Calculated properties

Calculations on SnRh4Mn2Ge (space group P4/mmm, tetragonal) with DFT-r2SCAN yield an incompressibility of 196 GPa.

Calculations on ZnSr2AsN (space group P2_1/m, monoclinic) with DFT-r2SCAN yield an incompressibility of 56 GPa.

With r²SCAN+U, we obtain for HgCuO2 (space group I4_1/a, tetragonal) an incompressibility of 88 GPa.

Calculations on Tc3SnCu3CaO12 (space group Pmmn, orthorhombic) with r²SCAN+U yield an incompressibility of 221 GPa.

With DFT-r2SCAN, we obtain for Ru3H (space group P-3m1, trigonal) an incompressibility of 321 GPa.

Calculations on tetragonal spinel V2MnO4 (space group I4_1/a, tetragonal) with r²SCAN+U yield an incompressibility of 175 GPa.

With DFT-r2SCAN, we obtain for Mg3IrO6 (space group R-3) an incompressibility of 159 GPa.

Calculations on Nb8Ta7MnS8 (space group P4mm, tetragonal) with r²SCAN+rVV10 yield an incompressibility of 109 GPa.